Simulation summary

* SrLaNiRuO6 (space group Pc), (110) surface: DFT-r2SCAN (remark: may be polar) γ_surf 1.47 J m-2
* Ruddlesden-Popper Sr2TiO4 (space group I4/mmm), (110) surface: r2SCAN+rVV10 γ_surf 1.20 J m-2
* Co2RuGa (space group Fm-3m), (331) surface: DFT-r2SCAN γ_surf 2.25 J m-2
* La3In5O12 (space group Ia-3d), (211) face: DFT-r2SCAN (remark: may be polar) γ_surf 1.33 J m-2
* LaSnO (space group P4/nmm), (102) face: r2SCAN+rVV10 γ_surf 0.89 J m-2
* Nb4Cr2Si5 (space group Ibam), (100) face, treated as non-magnetic: DFT-PBEsol γ_surf 2.22 J m-2
* CaAl2SiN4 (space group I-42m), (103) face: DFT-r2SCAN γ_surf 2.14 J m-2
* HgTeSe2 (space group P42/ncm), (001) surface: r2SCAN+rVV10 (remark: perhaps lowered by a distortion) γ_surf 0.17 J m-2